Simulation summary

r²SCAN+rVV10 gives an unsupported (100) slab of rutile TiO2 (space group P42/mnm) containing 6 cation layers (2×2 slab, coverage of 1 H2O per 54 Å² on each face) (remark: not checked against measurements) a surface stress along the cell's 5.90 Å edge (positive if tensile) of 1.38 N/m, a surface stress perpendicular to the cell's 5.90 Å edge (positive if tensile) of -1.02 N/m and a magnitude of the shear surface stress along the cell's 5.90 Å edge of 0.00 N/m.